Simulation summary

Within PBE, CN2Ti3 [Immm] is found to have an a-axis lattice constant of 3.023 angstrom, a b lattice parameter of 4.269 angstrom, a unit-cell edge length c of 9.092 angstrom, a ρ of 5.197 g/cm³, an average nearest-neighbor distance ⟨d_NN⟩ of 2.129 angstrom and a distance from titanium to the closest atom in its first coordination shell of 2.124 angstrom.
MoO4Se [P2/m] (pressurized to 7.5 GPa) was studied in PBEsol, where its a-axis lattice constant equals 4.543 angstrom, its b lattice parameter equals 3.215 angstrom, its unit-cell edge length c equals 4.544 angstrom, its ρ equals 5.978 g/cm³, its average nearest-neighbor distance ⟨d_NN⟩ equals 1.954 angstrom and its distance from selenium to the closest atom in its first coordination shell equals 1.995 angstrom.
Within PBE+U, Ge2K2Ni2O7 [P-31m] is found to have an a-axis lattice constant of 5.242 angstrom and a unit-cell edge length c of 6.805 angstrom.
Within PBEsol, Al4Co [I4/m] (+1.6% strain applied along the [001] axis) is found to have an a-axis lattice constant of 6.041 angstrom, a unit-cell edge length c of 3.831 angstrom, a ρ of 3.963 g/cm³, an average nearest-neighbor distance ⟨d_NN⟩ of 2.644 angstrom, a distance from aluminum to the closest atom in its first coordination shell of 2.637 angstrom and a distance from Al to its farthest first-shell neighbor of 2.785 angstrom.